Calculated properties

Crystal	Symmetry	Method	Remark	Result
Al3 Ni4 Si1	R3	DFT-r2SCAN	-	bare plasma frequency ω_pl 4.13 eV; root-mean-square Fermi velocity 5.68 ×10⁵ m/s; ρ_0 × λ 17.0 ×10⁻¹⁶ Ω m²; ω_p,min 4.05 eV; largest intraband plasma frequency 4.28 eV; ρλ product along the best axis 15.6 ×10⁻¹⁶ Ω m²
La1 Pt1 Y1 Zn1	Amm2	DFT-r2SCAN	-	position of the reflectivity dip 500 nm; reflectivity at the bottom of the spectral dip 39 %
LiLaGeO4	Pbcn	DFT-r2SCAN	-	electron effective mass along b 0.55 m₀; electron mass parallel to the a-axis 0.59 m₀; electron mass parallel to the c-axis 0.66 m₀
Y2Pt3AgSn4	P-4m2	DFT-r2SCAN	-	shortest Pt–Sn bond length 2.57 Å; shortest Ag–Sn bond length 2.69 Å; shortest Y–Sn bond length 3.34 Å
KB5O7(OH)2·H2O	P21/c	r2SCAN+rVV10	-	electron effective mass along b 0.53 m₀; m_e* at 2° from a 0.56 m₀; electron effective mass at 2° from c* 0.64 m₀
Ag1 Ca2 Rh5 Si2	P4/mbm	DFT-r2SCAN	-	mean Bader basin volume V_Bader of Ca 12.2 Å^3; mean Bader basin volume V_Bader of Rh 20.2 Å^3; mean Bader basin volume V_Bader of Ag 18.2 Å^3; mean Bader basin volume V_Bader of Si 10.1 Å^3
F5 Na4 Tl1	C2/m	r2SCAN shifted to the HSE06 gap	-	n_∞ 1.60; electronic dielectric constant 2.57; refractive index at 589 nm 1.65; long-wavelength birefringence 0.122; birefringence Δn at 589 nm 0.175; Abbe number (ν_d) 17
Ni1 Sc3 Sn2	Pnma	DFT-r2SCAN	-	magnetisation μ_0M 0.063 T; spin polarisation P(E_F) 5 %
Au1 Pd3 Si4 Sr2	P-4m2	DFT-r2SCAN	-	calculated band-gap energy 0.00 eV
La2 N1 Ni1 Pt1	P4/mmm	DFT-r2SCAN	-	interband ε_2 at 3 eV 9.4; interband ε_2 at 5 eV 8.2
C8H14INO2Si	P21	r2SCAN+rVV10	-	44 component of the elastic stiffness tensor in Voigt notation 4.7 GPa; 55 component of the elastic stiffness tensor in Voigt notation 5.8 GPa; 66 component of the elastic stiffness tensor in Voigt notation 3.9 GPa; 15 component of the elastic stiffness tensor in Voigt notation 3.5 GPa; 25 component of the elastic stiffness tensor in Voigt notation 1.1 GPa; 35 component of the elastic stiffness tensor in Voigt notation 1.2 GPa
praseodymium indate perovskite	-	DFT-r2SCAN	4f levels left out	pressure derivative of the band gap 43.8 meV/GPa; calculated band gap volume deformation potential -7.07 eV; calculated direct-gap volume deformation potential a_V -7.07 eV; bulk modulus B 161 GPa
Ga1 H5 Sr1	Pnma	DFT-r2SCAN	-	hole effective mass along the b axis 2.0 m₀; c-axis hole effective mass 11 m₀; hole mass along the a-axis 13 m₀
Sc4Ga2Al5	P2/m	DFT-r2SCAN	-	bulk elastic modulus 86 GPa
Ti9Fe2Ru18B8	P4/mbm	DFT-r2SCAN	-	shortest Ru–B bond length 2.15 Å; shortest Fe–B bond length 2.51 Å; shortest Ti–Ru bond length 2.54 Å; shortest Ti–B bond length 2.63 Å
Ag1 Rb1 Te3 V1	P21/m	r2SCAN+rVV10	-	calculated band-gap energy 0.00 eV
Co2 Mn1 O8 P2	P21/c	r2SCAN+U	-	ΔE_f -2.18 eV atom⁻¹
B2 Er1 Ir3	P6/mmm	DFT-r2SCAN	-	shortest Ir–B bond length 2.21 Å; first-neighbor distance r(Er–Er) 3.11 Å
C15H12O7	P-1	r2SCAN+rVV10	-	V/N 9.4 Å³ per atom
V2PdC	R-3m	DFT-r2SCAN	-	interband ε_2 at 0.5 eV 47; interband ε_2 at 0.75 eV 41; interband ε_2 at 1 eV 57; interband ε_2 at 1.25 eV 39; interband ε_2 at 1.5 eV 27; interband ε_2 at 2 eV 23
Ca1 Sb2 Te4	R-3m	r2SCAN+rVV10	-	principal component of the electric field gradient at the calcium site -0.56 ×10²¹ V/m²; η_Q(Ca) 0.00; magnitude of the Ca quadrupole coupling constant 0.556 MHz; maximum calcium nuclear quadrupole resonance (NQR) frequency 0.119 MHz; principal component of the electric field gradient at the antimony site 0.71 ×10²¹ V/m²; η_Q(Sb) 0.00
Ni2 Pd1 Sn4	R-3m	DFT-r2SCAN	-	V/N 19.1 Å³ per atom
FePd15Sn4	P4/mmm	DFT-r2SCAN	-	iron site moment 3.64 μB
cesium hexabromobismuthate(III)	P42/m	r2SCAN + SOC	-	valence-band spin-splitting energy 0.00 meV; valence-band spin-splitting strength α_v 0.00 eV Å; conduction-band spin splitting 0.00 meV; spin-splitting strength α in the conduction band 0.00 eV Å